DFT results

- Ta3Fe2Au in P4/mmm: PET-OMat-S (machine-learned potential) (remark: without LO-TO splitting) highest Γ-point phonon frequency 216 cm^-1
- C12H14MnN4O14 in P-1, at 0.5 GPa: rVV10 (remark: without LO-TO splitting) highest Γ-point phonon frequency 3525 cm^-1
- Pt5Ni4 in C2/m: PET-OMat-S (machine-learned potential) (remark: without LO-TO splitting) highest Γ-point phonon frequency 209 cm^-1
- CaAu4Bi4 in I4/m: PET-OMat-S (machine-learned potential) (remark: without LO-TO splitting) highest Γ-point phonon frequency 169 cm^-1
- Ta2GaSi in P63/mmc: PET-OMat-S (machine-learned potential) (remark: without LO-TO splitting) highest Γ-point phonon frequency 447 cm^-1
- ScAsTe in P4/nmm: DFT-PBEsol (remark: without LO-TO splitting) highest Γ-point phonon frequency 234 cm^-1
- Mn2PtPdNi2 in P4/mmm: DFT-PBEsol (remark: without LO-TO splitting) highest Γ-point phonon frequency 263 cm^-1
- Na2UO4 in Pbam, +4.5% shear strain between [010] and [100]: DFT-r2SCAN (remark: without LO-TO splitting) highest Γ-point phonon frequency 762 cm^-1
- Mo3Pt2NiSi3 in P3m1: PET-OMat-S (machine-learned potential) (remark: without LO-TO splitting) highest Γ-point phonon frequency 331 cm^-1
- RuRh4Ni5 in P3m1: PET-OMat-S (machine-learned potential) (remark: without LO-TO splitting) highest Γ-point phonon frequency 277 cm^-1
- Cs2TlPO4 in Imm2: MACE-MPA-0 (machine-learned potential) (remark: without LO-TO splitting) highest Γ-point phonon frequency 946 cm^-1
- La2Au6Si in P-3m1: PET-MAD-S 1.6 (machine-learned potential) (remark: without LO-TO splitting) highest Γ-point phonon frequency 271 cm^-1
- CuPt-ordered Ga2PAs in R3m, at 1 GPa: DFT (LDA) (remark: without LO-TO splitting) highest Γ-point phonon frequency 367 cm^-1
- SrGaP2O8 in C2/m: MACE-MPA-0 (machine-learned potential) (remark: without LO-TO splitting) highest Γ-point phonon frequency 958 cm^-1
- Ag4CuBr5 in R3m: PET-MAD-S 1.6 (machine-learned potential) (remark: without LO-TO splitting) highest Γ-point phonon frequency 173 cm^-1
- Sc3InN4 in Pm-3m, -1% biaxial strain in the (001) plane: DFT-PBEsol (remark: without LO-TO splitting) highest Γ-point phonon frequency 553 cm^-1
- GdCu2O4 in I41/a: DFT-PBEsol (remark: without LO-TO splitting) highest Γ-point phonon frequency 624 cm^-1
- Ca2TaN3 in C2/m: DFT-PBEsol (remark: without LO-TO splitting) highest Γ-point phonon frequency 650 cm^-1
- GeSeTe, 2D form: SOGGA (remark: without LO-TO splitting) highest Γ-point phonon frequency 254 cm^-1
- Y3Tl in Pm-3m, ε_biax = -1.5% in the (111) plane: DFT (LDA) (remark: without LO-TO splitting) highest Γ-point phonon frequency 187 cm^-1
- HgMnTe2 in P3m1: PET-OMat-S (machine-learned potential) (remark: not the ground state; without LO-TO splitting) highest Γ-point phonon frequency 170 cm^-1
- Ni7Pt2 in P-31m: MACE-MPA-0 (machine-learned potential) (remark: without LO-TO splitting) highest Γ-point phonon frequency 259 cm^-1
- Mg3Pd4Al2 in P-3m1: PET-MAD-S 1.6 (machine-learned potential) (remark: without LO-TO splitting) highest Γ-point phonon frequency 325 cm^-1
- Ga2AlAs3 in I-4m2, ε_biax = +2.4% in the (001) plane: GFN1-xTB (tight binding) (remark: without LO-TO splitting) highest Γ-point phonon frequency 317 cm^-1
- CdZr3N in Cmcm: DFT-PBEsol (remark: without LO-TO splitting) highest Γ-point phonon frequency 554 cm^-1
- C4H12I4N2 in P-1: DFT-PBEsol (remark: without LO-TO splitting) highest Γ-point phonon frequency 3041 cm^-1
- HfMo3C2N2 in R-3m: DFT-PBEsol (remark: without LO-TO splitting) highest Γ-point phonon frequency 676 cm^-1
- BaPt2Si in P63/mmc: DFT-r2SCAN (remark: without LO-TO splitting) highest Γ-point phonon frequency 291 cm^-1
- Mn2FeGe3 in Cmmm: DFT-PBEsol (remark: without LO-TO splitting) highest Γ-point phonon frequency 320 cm^-1
- TiO2 in P63/mmc, at 8 GPa: DFT-PBEsol (remark: without LO-TO splitting) highest Γ-point phonon frequency 1116 cm^-1 [experiment: TiO2 (rutile, P42/mnm) at ambient pressure: highest zone-centre phonon = 826 cm⁻¹ (B2g, highest Raman-active mode)]
- AgTl5 in I4/mcm: PET-OMat-S (machine-learned potential) (remark: without LO-TO splitting) highest Γ-point phonon frequency 84 cm^-1
- CoNiCu3 in Imm2: EAM (force field) (remark: without LO-TO splitting) highest Γ-point phonon frequency 287 cm^-1